{"formula": "La₈Cu₃O₁₆", "sg": "P1, triclinic", "xc": "r²SCAN", "Pugh ratio (K/G)": 2.17, "speed of sound (longitudinal) [km/s]": 5.77, "speed of sound (transverse waves) [km/s]": 3.08, "Debye-averaged speed of sound [km/s]": 3.44, "Debye temperature (Θ_D) [K]": 429, "κ_L,min [W/(m·K)]": 1.2}